cubic AlGa7N8 (F-43m)
functional: SevenNet-l3i5 (machine-learned potential)
formation energy: -0.62 eV per atom

tetragonal TiFeSb4 (I422)
functional: GGA-PBE
formation energy: -0.12 eV per atom

TiNb2Co9 (Cmmm)
functional: PET-OMat-S (machine-learned potential)
formation energy: -0.19 eV per atom

tetragonal HfThSi2O8 (I-4m2)
functional: MACE-MPA-0 (machine-learned potential)
formation energy: -3.40 eV per atom

monoclinic Sn2SSe3 (Pm), freestanding sheet, thickness 1 layer
functional: r²SCAN+rVV10
remark: doubtful: it includes the strain energy of another functional's geometry
formation energy: -0.41 eV per atom

rhombohedral BiRuO3 (R3c)
functional: r²SCAN
remark: doubtful: it includes the strain energy of another functional's geometry
formation energy: -1.09 eV per atom

Ga2AsBi (R3m)
functional: GGA-PBE
remark: doubtful: it includes the strain energy of another functional's geometry
formation energy: -0.09 eV per atom

monoclinic NbWO4 (Cm), freestanding sheet, thickness 1 layer
functional: GGA-PBE
remark: doubtful: it includes the strain energy of another functional's geometry
formation energy: -2.04 eV per atom

orthorhombic V2CoNiSiGe (I2_12_12_1)
functional: SevenNet-l3i5 (machine-learned potential)
formation energy: -0.35 eV per atom

Ni3Sn2Sb2 (C2/m)
functional: GGA-PBE
formation energy: -0.20 eV per atom

monoclinic BiSbSTe2 (Cm)
functional: r²SCAN+rVV10
remark: doubtful: it includes the strain energy of another functional's geometry
formation energy: -0.25 eV per atom

monoclinic In2Ga2AlAs5 (Cm)
functional: GGA-PBEsol
formation energy: -0.28 eV per atom

wurtzite tin carbide
functional: DFT-LDA
formation energy: 0.77 eV per atom

orthorhombic WMoSe4 (Pmma)
functional: optB88-vdW
remark: doubtful: it includes the strain energy of another functional's geometry
formation energy: -0.53 eV per atom

Si3GeSn2 (Imm2)
functional: r²SCAN
formation energy: 0.13 eV per atom

tetragonal BaSr2Sc2S6 (I4mm)
functional: PET-MAD-S 1.6 (machine-learned potential)
formation energy: -2.32 eV per atom